ordered Zr0.25Hf0.25Ti0.5O2 (P2, no. 3) | MACE-MPA-0 (machine-learned potential) | energy of mixing ΔE_mix (reference states: ZrTi3O8 and ZrHf3O8, both in space group C222) 2.770 meV per atom
ordered Zr0.25Hf0.5Ti0.25O2 (C222, no. 21) | PBE | energy of mixing ΔE_mix (reference states: ZrTi3O8 and ZrHf3O8, both in space group C222) 10.55 meV per atom